Computed values

Within LDA on r2SCAN+rVV10 geometries, a freestanding HfO2 membrane with (-111) faces and 6 cation layers, derived from the monoclinic P21/c polymorph (bare, doped with 2 Y for Hf and 1 O vacancy per 44 Å² cell, dopants in the outermost cation layer) (remark: not checked against measurements) is found to have a doping reaction energy (reactant: bixbyite Y2O3, by-product: monoclinic HfO2) of -0.434 eV per Y and a change in vacuum-level discontinuity on dopant incorporation (surface near the dopants minus remote surface) of -1.10 eV.